Calculated properties

formula & system & method & remark & standard Gibbs energy difference (products − reactants) at 25 °C [kJ mol⁻¹] \\
\hline
aqueous conversion of [Fe(C7H4O3)(H2O)4]⁺ (octahedral, sextet, ligand bound by 1 carboxyl O and 1 phenolic O) to [Fe(C7H5O3)(OH)(H2O)4]⁺ (octahedral, sextet, ligand bound by 1 carboxyl O, protonated at phenolic O) & balanced by liquid water; ligand, in any protonation state: salicylate & ωB97M-V/SMD//B3LYP-D4 with no outer waters & not checked against measurements & 14.2 \\
aqueous conversion of [RuO2(C2O4)(H2O)] (trigonal bipyramidal, triplet, ligand bound by 2 carboxyl O) to [RuO(C2O4)(OH)2(H2O)] (octahedral, singlet, ligand bound by 2 carboxyl O) & balanced by liquid water; ligand, in any protonation state: oxalate & PBE0-D3(BJ)/SMD//B3LYP-D4 with no outer waters & not checked against measurements & 14.5 \\
aqueous conversion of [Ce(HPO4)(H2PO4)(H2O)4] (distorted pentagonal bipyramidal, doublet, ligand bound by 3 phosphoryl O, protonated at phosphoryl O ×3) to [Ce(HPO4)(H2PO4)(H2O)6] (dodecahedral, doublet, ligand bound by 2 phosphoryl O, protonated at phosphoryl O ×3) & balanced by liquid water; ligand, in any protonation state: phosphate & LC-ωPBE-D3(BJ)/SMD//B3LYP-D4 with no outer waters & not checked against measurements & 26.4 \\
aqueous conversion of [V(C4H4O6)(H2O)4]⁺ (octahedral, triplet, ligand bound by 1 alcohol O and 1 carboxyl O, protonated at alcohol O and carboxyl O) to [V(C4H4O6)(H2O)3]⁺ (octahedral, triplet, ligand bound by 1 alcohol OH and 2 carboxyl O, protonated at alcohol O and coordinated alcohol O) & balanced by liquid water; ligand, in any protonation state: L-tartrate & r2SCAN-D4/SMD//B3LYP-D4 with no outer waters & not checked against measurements & 18.9 \\
the aqueous conversion of [V(C2H4O2)(OH)(H2O)4]²⁺ (octahedral, triplet, ligand bound by 1 carboxyl O, protonated at carboxyl O) to [V(C2H3O2)(H2O)5]²⁺ (octahedral, triplet, ligand bound by 1 carboxyl O) & balanced by liquid water; ligand, in any protonation state: acetate & ωB97M-V/SMD//B3LYP-D4 with no outer waters & not checked against measurements & 5.7 \\
aqueous conversion of [NbO(C2H3O2)(C2H4O2)(OH)2(H2O)] (distorted octahedral, singlet, ligand bound by 2 carboxyl O, protonated at carboxyl O) to [Nb(C2H3O2)2(OH)3] (pentagonal bipyramidal, singlet, ligand bound by 4 carboxyl O) & balanced by liquid water; ligand, in any protonation state: acetate & PBE0-D3(BJ)/SMD//B3LYP-D4 with no outer waters & not checked against measurements & 5.1 \\
the aqueous conversion of [Mg(C4H3O6)(H2O)4]⁻ (octahedral, singlet, ligand bound by 1 alcohol O and 1 alcohol OH, protonated at coordinated alcohol O) to [Mg(C4H4O6)(OH)(H2O)2]⁻ (octahedral, singlet, ligand bound by 1 alcohol OH and 2 carboxyl O, protonated at alcohol O and coordinated alcohol O) & balanced by liquid water; ligand, in any protonation state: L-tartrate & ωB97M-V/SMD//B3LYP-D4 with 12 explicit outer waters and a learned potential's vibrations & not checked against measurements; unsure by about 10 kJ/mol & 18.0 \\
aqueous conversion of [Ga(C8H4O4)(H2O)4]⁺ (octahedral, singlet, ligand bound by 2 carboxyl O) to [Ga(C8H5O4)(OH)(H2O)4]⁺ (octahedral, singlet, ligand bound by 1 carboxyl O, protonated at carboxyl O) & balanced by liquid water; ligand, in any protonation state: phthalate & LC-ωPBE-D3(BJ)/SMD//B3LYP-D4 with no outer waters & not checked against measurements & 14.0 \\